First-principles data

1. InGaAlTe3 (Cm, #8), (001)-plane biaxial strain: +2.4%, cell clamped out of plane: r2SCAN+D3(BJ) mean electron mass 0.26 electron masses
2. tritin tetroxide (P2_1/c, #14), uniaxial strain ε = +0.75% along [001]: r2SCAN+rVV10 mean electron mass 0.53 electron masses
3. AgInSiSe4 (I-4, #82): MS2 mean electron mass 0.20 electron masses
4. alpha-tetrafluoromethane: LDA mean electron mass 1.52 electron masses
5. C5FeSe5 (C2/c, #15), (100)-plane biaxial strain: +2%, cell clamped out of plane: LDA mean electron mass 3.31 electron masses
6. Hf5SnN8 (F-43m, #216): HSE06 mean electron mass 0.39 electron masses
7. HfSSe (P63mc): rev-vdW-DF2 mean electron mass 0.51 electron masses
8. SrCu2SiS4 (P-42c, #112), under 6 GPa: PBEsol (remark: doubtful) mean electron mass 0.30 electron masses